We ran r²SCAN on an O atom (bonded to 1 In, 1 Ga and 1 Zn; 3.30 Å from the defect) at interstitial H (charge -1; as a hydroxyl; nearest metals Ga at 2.4 Å, Zn at 2.6 Å, In at 2.6 Å, Ga at 3.0 Å and Ga at 3.1 Å) in reduced-density amorphous InGaZnO4 (ρ = 4.75 g cm⁻³) (remark: not checked against measurements; a learned potential made the glass; metals trap two of the electrons, and in HSE06 such forms are almost never as stable as charge +1; includes a lasting rearrangement of the glass; without the cell's charged background, about 0.2 eV higher per unit of positive charge; with the core hole its sign may differ) and found that its initial-state oxygen 1s core-electron binding energy minus its mean value in the film without defects is -0.33 eV and its O 1s binding energy shift in the initial-state approximation, relative to the same atom without the defect is -0.50 eV.
When an O atom (bonded to 1 In and 3 Zn; 3.36 Å from the defect) at an O vacancy (charge +2; the missing O was bonded to 3 In and 1 Zn; nearest metals In at 2.0 Å, In at 2.2 Å, In at 2.6 Å, Zn at 2.8 Å and Zn at 2.9 Å) in amorphous indium-zinc oxide (1:3 In:Zn) is calculated with r²SCAN (remark: not checked against measurements; a learned potential made the glass; includes a lasting rearrangement of the glass; without the cell's charged background, about 0.2 eV higher per unit of positive charge; with the core hole its sign may differ), the initial-state oxygen 1s core-electron binding energy minus its mean value in the film without defects is -0.12 eV and the O 1s binding energy shift in the initial-state approximation, relative to the same atom without the defect is 0.24 eV.
When an O atom (bonded to 1 In and 2 Ga; 2.73 Å from the defect) at an O vacancy holding one H (charge +1; as H on metal; the missing O was bonded to 1 In and 2 Ga; nearest metals Ga at 1.8 Å, In at 1.9 Å, Ga at 2.2 Å, Ga at 3.6 Å and Ga at 3.7 Å) in amorphous In-Ga-Zn-O (In:Ga:Zn = 1:2:1) is calculated with r²SCAN (remark: not checked against measurements; a learned potential made the glass; includes a lasting rearrangement of the glass; without the cell's charged background, about 0.2 eV higher per unit of positive charge; with the core hole its sign may differ), the initial-state oxygen 1s core-electron binding energy minus its mean value in the film without defects is -0.26 eV and the O 1s binding energy shift in the initial-state approximation, relative to the same atom without the defect is -0.27 eV.
We ran r²SCAN on an O atom (bonded to 2 Ga and 1 Zn; 3.17 Å from the defect) at an O vacancy holding one H (charge +1; as H on metal; the missing O was bonded to 1 In, 1 Ga and 1 Zn; nearest metals Zn at 1.7 Å, Ga at 2.0 Å, In at 2.6 Å, Ga at 3.1 Å and Ga at 3.2 Å) in amorphous In-Ga-Zn-O (In:Ga:Zn = 1:3:2) (remark: not checked against measurements; a learned potential made the glass; without the cell's charged background, about 0.2 eV higher per unit of positive charge; with the core hole its sign may differ) and found that its initial-state oxygen 1s core-electron binding energy minus its mean value in the film without defects is -0.13 eV and its O 1s binding energy shift in the initial-state approximation, relative to the same atom without the defect is 0.14 eV.
When an O atom (bonded to 3 Ga and 1 Zn; 3.72 Å from the defect) at interstitial H (charge -1; as a hydroxyl; nearest metals Zn at 2.6 Å, Zn at 2.6 Å, Zn at 2.6 Å, Zn at 2.7 Å and Zn at 2.7 Å) in amorphous gallium-zinc oxide (2:1 Ga:Zn) is calculated with r²SCAN (remark: not checked against measurements; a learned potential made the glass; metals trap two of the electrons, and in HSE06 such forms are almost never as stable as charge +1; includes a lasting rearrangement of the glass; without the cell's charged background, about 0.2 eV higher per unit of positive charge; with the core hole its sign may differ), the initial-state oxygen 1s core-electron binding energy minus its mean value in the film without defects is 0.01 eV and the O 1s binding energy shift in the initial-state approximation, relative to the same atom without the defect is 0.50 eV.